Computed values

Compound & Space group & Functional & Result \\
\hline
Ca2BiTaO6 & P21/c, No. 14 & PBEsol & length of lattice vector a 8.719 Å; b-axis lattice constant 5.431 Å; c 5.813 Å; ρ 6.830 g/cm^3; mean nearest-neighbour distance 2.101 Å; ∠(a, c) of the conventional cell 90.56 ° \\
Cd5Zn3S7Se & P3m1, No. 156 & PBE & length of lattice vector a 4.076 Å; c 26.98 Å; ρ 4.541 g/cm^3; mean nearest-neighbour distance 2.474 Å \\